According to r2SCAN meta-GGA, the (010) surface of Ni2GeSi (P21/m) (6.8 Å film) has a vacuum work function of 4.72 eV. At the DFT (PBE) level, In substituting for Zn in ilmenite-type ZnGeO3 (R-3) (1 in 8) shows a lattice constant a of 5.091 Å, a c-axis lattice parameter of 14.27 Å, a ⟨d⟩ from the doped site to its 3 NNs of 2.131 Å and a lattice volume change on a per-atom basis of 3.185 %.